Relaxed structures from a DFT study of the gas-phase addition RuO4 + SiCl(CH3)3 → RuO3(Si(CH3)3(O))Cl

They can include metastable forms and fragments. Learned potentials proposed many of the starting structures.

A free molecule (3 C, 1 Cl, 9 H, 4 O, 1 Ru and 1 Si atoms, singlet), relaxed in ωB97X-D3(BJ):
19
pbc="F F F"
Ru 0.839 -2.53 -0.529
C 0.526 0.5 1.655
H 0.348 1.455 2.175
H 0.121 -0.306 2.288
H 1.613 0.362 1.566
Si -0.314 0.538 -0.008
C -2.157 0.738 0.191
H -2.389 1.704 0.671
H -2.576 -0.065 0.817
H -2.664 0.712 -0.786
C 0.367 1.876 -1.107
H 0.082 2.865 -0.712
H -0.045 1.788 -2.124
H 1.463 1.833 -1.175
O -0.163 -0.962 -0.753
Cl 2.497 -0.958 -0.972
O 0.154 -2.81 0.951
O 2.228 -3.447 -0.381
O 0.068 -3.292 -1.769

A free molecule (3 C, 1 Cl, 9 H, 4 O, 1 Ru and 1 Si atoms, triplet), relaxed in ωB97X-D3(BJ):
19
pbc="F F F"
Ru 0.852 -2.419 -0.627
C 0.603 0.372 1.544
H 0.516 1.31 2.117
H 0.21 -0.443 2.171
H 1.674 0.189 1.365
Si -0.353 0.528 -0.049
C -2.169 0.766 0.284
H -2.347 1.717 0.813
H -2.565 -0.052 0.906
H -2.742 0.789 -0.656
C 0.31 1.9 -1.117
H 0.15 2.877 -0.631
H -0.204 1.917 -2.091
H 1.387 1.775 -1.3
O -0.232 -0.92 -0.896
Cl 2.566 -1.048 -1.215
O -0.317 -2.777 0.68
O 2.006 -3.036 0.562
O 0.656 -3.444 -1.86

A free molecule (3 C, 1 Cl, 9 H, 4 O, 1 Ru and 1 Si atoms, singlet), relaxed in ωB97X-D3(BJ):
19
pbc="F F F"
Ru 0.825 -2.425 -0.57
C 0.626 0.364 1.522
H 0.538 1.296 2.104
H 0.241 -0.457 2.146
H 1.697 0.19 1.333
Si -0.34 0.534 -0.065
C -2.159 0.727 0.282
H -2.354 1.658 0.838
H -2.535 -0.117 0.882
H -2.736 0.764 -0.655
C 0.3 1.935 -1.106
H 0.145 2.9 -0.598
H -0.224 1.972 -2.074
H 1.376 1.814 -1.305
O -0.17 -0.882 -0.955
Cl 2.586 -1.106 -1.219
O -0.466 -2.682 0.614
O 2 -2.991 0.597
O 0.65 -3.494 -1.77
